Simulation summary

When the reaction O-H* + MoO2Br2 → O-MoOBr2(OH)* on SiOCH model surface of methylated a-SiO2 (2.8 Si-CH3/nm², 1.4 OH/nm²) (supercell area 1.45 nm², p_gas = 10 Pa) is calculated with transition-state theory on r²SCAN+rVV10 (remark: this method missed its lab check on sticking probabilities; one patch of a glass that a learned potential made; the slab may have a lower form; with estimated vibrations), the log10 of the forward prefactor in s⁻¹ at 250 °C, with the adsorbed state as the initial state is 12.3 and the log10 of the first-order rate constant for reaction of the adsorbed species, in s⁻¹, at 250 °C is 3.3.
When the reaction HfCl4 → HfCl3* + Cl* at a full inhibitor layer of butyltrihydroxysilane (bound by Si(nBu)(OH)3 → SiC4H11O3* + ½ H2; 5.4 per nm²), less one molecule per cell, on clean (110) surface of tungsten (supercell area 1.48 nm², p_gas = 10 Pa) is calculated with transition-state theory on r²SCAN+rVV10 (remark: not checked against measurements; from a constrained structure, not a true saddle; the inhibitors move aside, over an unknown barrier; the reference layer relaxed to a lower form; the top may be a constrained point on the way into the layer; with estimated vibrations), the log10 of the forward prefactor in s⁻¹ at 250 °C, with the adsorbed state as the initial state is 11.6 and the log10 of the first-order rate constant for reaction of the adsorbed species, in s⁻¹, at 250 °C is -7.5.
When the reaction EtOH → OEt* + H* (by O-H scission, opening one of the surface's Si-N bonds; EtOH = ethanol) on β-Si3N4(0001) with 6.0 OH and 6.0 NH per nm² (1.50 nm² cell, gas at 10 Pa) is calculated with transition-state theory on r²SCAN+rVV10 (remark: this method missed its lab check on sticking probabilities; the slab has a lower form; with estimated vibrations), the log10 of the forward prefactor in s⁻¹ at 250 °C, with the adsorbed state as the initial state is 12.6 and the log10 of the first-order rate constant for reaction of the adsorbed species, in s⁻¹, at 250 °C is -8.9.
We ran transition-state theory on r²SCAN+rVV10 on the reaction [C5HF6O2]* + RuO4 → [C5HF6O2]O2RuO2* at a full inhibitor layer of hexafluoroacetylacetone (enol) (bound by Hhfac → C5HO2F6* + ½ H2; 2.5 per nm²) on clean (0001) surface of ruthenium (supercell area 1.57 nm², p_gas = 10 Pa) (remark: not checked against measurements; with estimated vibrations) and found that its log10 of the forward prefactor in s⁻¹ at 250 °C, with the adsorbed state as the initial state is 11.4 and its log10 of the first-order rate constant for reaction of the adsorbed species, in s⁻¹, at 250 °C is 3.4.
We ran transition-state theory on r²SCAN+rVV10 on the reaction [C5H4N]* + Mo(NtBu)2(NMe2)2 → NMe2* + [C5H4N]Mo(NtBu)2(NMe2)* (Mo(NtBu)2(NMe2)2 = bis(tert-butylimido)bis(dimethylamido)molybdenum) at a full inhibitor layer of pyridine (bound by pyridine → C5H4N* + ½ H2; 4.5 per nm²), less one molecule per cell, on bare TiN(100) surface (supercell area 1.78 nm², p_gas = 10 Pa) (remark: not checked against measurements; from a constrained structure, not a true saddle; with estimated vibrations) and found that its log10 of the forward prefactor in s⁻¹ at 250 °C, with the adsorbed state as the initial state is 8.6 and its log10 of the first-order rate constant for reaction of the adsorbed species, in s⁻¹, at 250 °C is -29.5.
When the reaction AcOH → OAc* + H* (by O-H scission; AcOH = acetic acid) on amorphous Al2O3 with 7.2 OH/nm² (supercell area 1.11 nm², p_gas = 10 Pa) is calculated with transition-state theory on r²SCAN+rVV10 (remark: this method missed its lab check on sticking probabilities; includes a surface proton's move; one patch of a glass that a learned potential made; the slab has a lower form), the log10 of the forward prefactor in s⁻¹ at 250 °C, with the adsorbed state as the initial state is 13.6 and the log10 of the first-order rate constant for reaction of the adsorbed species, in s⁻¹, at 250 °C is 11.0.